According to r²SCAN+U, CoFe3In3O10 (space group R3m) has a gain of a spin spiral over the lowest collinear order of 5.7 meV per magnetic atom, a twist of the spin spiral of 387 ° per nm and a period of the spin spiral of 9 Å.
At the r²SCAN+U level, Sc3VO6 (space group R-3) shows a gain of a spin spiral over the lowest collinear order of 0.0 meV per magnetic atom, an angle from collinear of the spiral's nearest spins that turn of 0.00 ° and a twist of the spin spiral of 0 ° per nm.
At the r2SCAN level, HfFe4Ge2 (space group P42/mnm) shows a gain of a spin spiral over the lowest collinear order of 0.0 meV per magnetic atom, a twist of the spin spiral of 0 ° per nm and an angle from collinear of the spiral's nearest spins that turn of 0.00 °.
At the r2SCAN level, YMnFeO4 (space group P2/m) shows a gain of a spin spiral over the lowest collinear order of 0.0 meV per magnetic atom, a twist of the spin spiral of 0 ° per nm, an angle from collinear of the spiral's nearest spins that turn of 0.00 ° and a share of a twist's cost that competing couplings take away of 85 %.
At the r²SCAN+U level, Mg2MnVO4 (space group P2/m) shows a gain of a spin spiral over the lowest collinear order of 4.5 meV per magnetic atom, a twist of the spin spiral of 430 ° per nm, a period of the spin spiral of 8 Å and an angle from collinear of the spiral's nearest spins that turn of 65 °.
According to r2SCAN, Fe3Ga5O12 (space group P-6m2) has a gain of a spin spiral over the lowest collinear order of 4.8 meV per magnetic atom, a twist of the spin spiral of 764 ° per nm, a period of the spin spiral of 5 Å and an angle from collinear of the spiral's nearest spins that turn of 60 °.
At the r²SCAN+U level, SrYMnFeO6 (space group R3) shows a gain of a spin spiral over the lowest collinear order of 0.0 meV per magnetic atom, a twist of the spin spiral of 0 ° per nm and an angle from collinear of the spiral's nearest spins that turn of 0.00 °.
According to r²SCAN+U, Fe6In7GaO21 (space group P6_3/m) has a gain of a spin spiral over the lowest collinear order of 4.3 meV per magnetic atom, a twist of the spin spiral of 272 ° per nm, a period of the spin spiral of 13 Å and an angle from collinear of the spiral's nearest spins that turn of 87 °.
According to r²SCAN+U, CoFe3In3SnO12 (space group Cmc2_1) has a gain of a spin spiral over the lowest collinear order of 10.5 meV per magnetic atom, a period of the spin spiral of 10 Å and a twist of the spin spiral of 375 ° per nm.
According to r²SCAN+U, mullite-type Bi2Fe4O9 has a gain of a spin spiral over the lowest collinear order of 0.0 meV per magnetic atom, a twist of the spin spiral of 0 ° per nm and an angle from collinear of the spiral's nearest spins that turn of 0.00 °.
According to r²SCAN+U, alpha-Cu2V2O7 has a gain of a spin spiral over the lowest collinear order of 0.0 meV per magnetic atom, an angle from collinear of the spiral's nearest spins that turn of 0.00 ° and a twist of the spin spiral of 0 ° per nm.
At the r²SCAN+rVV10 level, Mn2Ga2Al2Te7Se (space group Pm) shows a gain of a spin spiral over the lowest collinear order of 7.8 meV per magnetic atom, a twist of the spin spiral of 298 ° per nm, a period of the spin spiral of 12 Å and an angle from collinear of the spiral's nearest spins that turn of 62 °.